When an O atom (neighbours Ga at 1.81 Å (which has 3 O), Zn at 1.96 Å (4 O), In at 2.19 Å (6 O); 3.05 Å from the defect) at an O vacancy (charge +1; the missing O was bonded to 2 Ga and 1 Zn; nearest metals Ga at 1.8 Å, Zn at 2.0 Å, Ga at 2.6 Å, Ga at 3.0 Å and Zn at 3.5 Å) in amorphous InGaZnO4 generated with a cooling rate of 3 K/ps is calculated with LAK on r2SCAN geometries (remark: a learned potential made the glass; this form is never the stable one in HSE06), the s-orbital spin population in the atom's PAW sphere is 0.007 electrons and the p contribution to the atom's net spin in its projector augmented-wave (PAW) sphere is 0.072 electrons.